Calculated properties

1. GaCrVO$_{4}$ in Imma: PBE+U formation energy -2.25 eV/atom
2. Mn2VReO6 in P21/c: DFT (r2SCAN) volume 10.3 Å³/atom